First-principles data

1. ordered Sn₀.₅Si₀.₅O₂ (space group #9), -0.5% uniaxial strain along [100]: DFT-PBE mean electron mass 0.75 electron masses
2. titania (space group #180), -1% biaxial strain in the (10-10) plane: GFN1-xTB (tight binding) mean electron mass 1.98 electron masses [observed: unstrained TiO2 (anatase, I41/amd): electron mass 1 m_e (approximate)]
3. Si₅Sn (space group #44): DFT-PBEsol (remark: doubtful: the gap is so narrow that the bands may be inverted) mean electron mass 0.26 electron masses
4. C₇Si₆Sn (space group #160), at 4 GPa: DFT (r2SCAN) mean electron mass 0.44 electron masses
5. Al₃AsPSb (space group #156), at 2 GPa: PBE+D2 mean electron mass 0.34 electron masses
6. AlGa₅N₆ (space group #146), +1% uniaxial strain along [0001], other dimensions held: DFT-PBEsol mean electron mass 0.19 electron masses
7. S₂Se₂SnZr (space group #156), -1% uniaxial strain along [1-100]: PBE+D3(BJ) (remark: doubtful) mean electron mass 0.42 electron masses
8. MoSSe, sheet: DFT-PBE mean electron mass 0.51 electron masses